With PBE0-D3(BJ)//ωB97X-D3(BJ), we obtain for the gas-phase dissociative electron attachment e⁻ + B(allyl)Cl2 → BCl2⁻ + allyl (remark: not checked against measurements) a thermochemical threshold energy at 0 K of 2.47 eV.

Calculations on the gas-phase dissociative ionization e⁻ + Nb(NtBu)Br → NbBr + NtBu⁺ (rearranged) + 2 e⁻ with PBE0-D3(BJ)//ωB97X-D3(BJ) (remark: not checked against measurements) yield a thermochemical threshold energy at 0 K of 11.19 eV.

With ωB97M-V//ωB97X-D3(BJ), we obtain for the gas-phase dissociative electron attachment e⁻ + Co(EtCp)H → CoH⁻ + EtCp (remark: not checked against measurements; a ground state's spin is unsure) a thermochemical threshold energy at 0 K of 2.64 eV.

With B2GP-PLYP-D3(BJ)//ωB97X-D3(BJ), we obtain for the gas-phase ion-pair formation e⁻ + GaMe(SMe) → Ga(SMe)⁺ + CH3⁻ + e⁻ (remark: not checked against measurements) a thermochemical threshold energy at 0 K of 9.44 eV.

With CCSD(T)//ωB97X-D3(BJ), we obtain for the gas-phase ion-pair formation e⁻ + GeMe2(NH2) → GeMe(NH2)⁺ + CH3⁻ + e⁻ (remark: not checked against measurements) a thermochemical threshold energy at 0 K of 9.64 eV.

With ωB97M-V//ωB97X-D3(BJ), we obtain for the SiH$_{2}$ + Cl⁻ channel of DEA to gaseous SiH$_{2}$Cl (remark: not checked against measurements) a thermochemical threshold energy at 0 K of 0.02 eV.

Calculations on the gas-phase dissociative electron attachment e⁻ + borazine → H5B3N3 (SMILES [B]1NBNBN1) + H⁻ with r2SCAN-D4//ωB97X-D3(BJ) (remark: not checked against measurements) yield a thermochemical threshold energy at 0 K of 3.69 eV.

With B2GP-PLYP-D3(BJ)//ωB97X-D3(BJ), we obtain for gas-phase negative ion formation via e⁻ + SnFI → SnF⁻ + I (remark: not checked against measurements) a thermochemical threshold energy at 0 K of 1.80 eV.

With r2SCAN-D4//ωB97X-D3(BJ), we obtain for the gas-phase DI process e⁻ + WOF$_{4}$(AsH$_{3}$) → 2e⁻ + WOF$_{4}$⁺ + AsH$_{3}$ (remark: not checked against measurements) a thermochemical threshold energy at 0 K of 12.87 eV.

With r2SCAN-D4//ωB97X-D3(BJ), we obtain for gas-phase negative ion formation via e⁻ + CrO$_{2}$F$_{2}$ → CrOF$_{2}$⁻ + O (remark: not checked against measurements; the double hybrid and the other functionals disagree) a thermochemical threshold energy at 0 K of 2.75 eV.

With CCSD(T)//ωB97X-D3(BJ), we obtain for the gas-phase dissociative electron attachment e⁻ + GeFI → GeI + F⁻ (remark: not checked against measurements) a thermochemical threshold energy at 0 K of 1.92 eV.

Calculations on the electron-induced cleavage of a free CF$_{3}$SH molecule into neutral CF$_{3}$, the SH⁺ fragment ion and 2 outgoing electrons (parent molecule: trifluoromethanethiol) with B2GP-PLYP-D3(BJ)//ωB97X-D3(BJ) (remark: not checked against measurements) yield a thermochemical threshold energy at 0 K of 13.44 eV.

Calculations on the gas-phase dissociative electron attachment e⁻ + NiF(dmamp) → Ni(dmamp)⁻ + F (dmamp: 1-dimethylamino-2-methyl-2-propoxo) with PBE0-D3(BJ)//ωB97X-D3(BJ) (remark: not checked against measurements; a ground state's spin is unsure) yield a thermochemical threshold energy at 0 K of 4.90 eV.

With PBE0-D3(BJ)//ωB97X-D3(BJ), we obtain for the gas-phase dissociative electron attachment e⁻ + ZrH2Cl2 → ZrH2Cl + Cl⁻ (remark: not checked against measurements; a structure keeps a stray imaginary mode) a thermochemical threshold energy at 0 K of 1.65 eV.

Calculations on the gas-phase ion-pair formation e⁻ + GeMe3F → GeMe2F⁺ + CH3⁻ + e⁻ with B2GP-PLYP-D3(BJ)//ωB97X-D3(BJ) (remark: not checked against measurements) yield a thermochemical threshold energy at 0 K of 10.48 eV.

With r2SCAN-D4//ωB97X-D3(BJ), we obtain for the gas-phase ion-pair formation e⁻ + MoCp2(NH2)2 → MoCp2(NH2)⁺ + NH2⁻ + e⁻ (remark: not checked against measurements) a thermochemical threshold energy at 0 K of 6.66 eV.

Calculations on the gas-phase dissociative electron attachment e⁻ + PbBr2 → PbBr + Br⁻ with CCSD(T)//ωB97X-D3(BJ) (remark: not checked against measurements) yield a thermochemical threshold energy at 0 K of -0.41 eV.

Calculations on the gas-phase ion-pair formation e⁻ + InF3(NCMe) → InF2(NCMe)⁺ + F⁻ + e⁻ (NCMe: acetonitrile) with ωB97M-V//ωB97X-D3(BJ) (remark: not checked against measurements) yield a thermochemical threshold energy at 0 K of 8.56 eV.

With ωB97M-V//ωB97X-D3(BJ), we obtain for the gas-phase dissociative electron attachment e⁻ + Htfac → CH3C(O)CHC(CF2)OH⁻ + F (parent molecule: trifluoroacetylacetone (enol)) (remark: not checked against measurements) a thermochemical threshold energy at 0 K of 2.86 eV.

Calculations on the gas-phase dissociative ionization e⁻ + Si(NCO)4 → Si(NCO)3⁺ + NCO + 2 e⁻ with B2GP-PLYP-D3(BJ)//ωB97X-D3(BJ) (remark: not checked against measurements) yield a thermochemical threshold energy at 0 K of 12.65 eV.

Calculations on the gas-phase DI process e⁻ + ZrF$_{4}$(NH$_{3}$) → 2e⁻ + ZrF$_{4}$⁺ + NH$_{3}$ with B2GP-PLYP-D3(BJ)//ωB97X-D3(BJ) (remark: not checked against measurements) yield a thermochemical threshold energy at 0 K of 15.02 eV.

Calculations on dissociative electron attachment to gas-phase CH$_{2}$ClCH$_{2}$Cl giving CH$_{2}$ClCH$_{2}$⁻ (a weakly bound complex of fragments) + Cl (parent molecule: 1,2-dichloroethane) with CCSD(T)//ωB97X-D3(BJ) (remark: not checked against measurements) yield a thermochemical threshold energy at 0 K of 0.53 eV.

With r2SCAN-D4//ωB97X-D3(BJ), we obtain for dissociative ionization of gaseous TaHCl into TaH + Cl⁺ + 2 e⁻ by electron impact (remark: not checked against measurements; includes a large, rough spin-orbit shift; a ground state's spin is unsure) a thermochemical threshold energy at 0 K of 18.01 eV.

With PBE0-D3(BJ)//ωB97X-D3(BJ), we obtain for dissociative ionization of gaseous SbF$_{2}$Br into SbF$_{2}$ + Br⁺ + 2 e⁻ by electron impact (remark: not checked against measurements) a thermochemical threshold energy at 0 K of 14.80 eV.